{"compound": "Co2Cu5Al", "space_group": "R-3m", "system": "Ni substituting for Co, 12.5% Ni", "method": "DFT (r2SCAN)", "density of states within about 0.4 eV of the Fermi level [states/eV per atom]": 0.466, "spin polarisation near the Fermi level [%]": -39.50, "net spin moment of the cell [μB]": 14.02, "largest spin moment on one atom [μB]": 2.023}